First-principles data

We ran PBEsol on ZnIn2Te4 [I-4] (at 6 GPa) (remark: doubtful) and found that its me* is 0.21 m0.
We ran GLLB-SC on SnGe3Se4 [Pm, no. 6] and found that its me* is 0.24 m0.
When Na2SeO3 (sodium selenite) [P321, no. 150] (+2.25% biaxial strain in the (0001) plane, other dimensions held) is calculated with PBEsol, the me* is 1.15 m0.
We ran PW91 on CaPbTe2 [P4/mmm, no. 123] and found that its me* is 0.14 m0.
When ZnHfO3 [R3c, no. 161] (+4.5% shear strain between [11-20] and [0001]) is calculated with optB88-vdW, the me* is 0.40 m0.
When ZrSe2 (zirconium diselenide) [Pca2_1, no. 29] is calculated with PBEsol, the me* is 1.22 m0.
When 2H-SiC [P63mc] (-0.8% biaxial strain in the (10-10) plane) is calculated with PBE+D3, the me* is 0.36 m0. Experimentally, unstrained SiC (α, P63mc) has an electron mass of 0.6 m_e (averaged effective mass).
We ran PBE on MgZn2O3 [Cmc2_1, no. 36] (+2% biaxial strain in the (010) plane, other dimensions held) and found that its me* is 0.22 m0.
We ran PBE on cubic tricesium hexafluoroaluminate and found that its me* is 0.44 m0.
We ran r²SCAN on K2NiF4-type strontium orthostannate [I4/mmm, no. 139] (+1% biaxial strain in the (001) plane) and found that its me* is 0.37 m0.
We ran r²SCAN on vacancy-ordered double perovskite cesium hexachlorotellurate (+2% biaxial strain in the (001) plane, other dimensions held) and found that its me* is 0.72 m0.
We ran PBE on HfZr2SiO8 [Pm, no. 6] and found that its me* is 0.71 m0.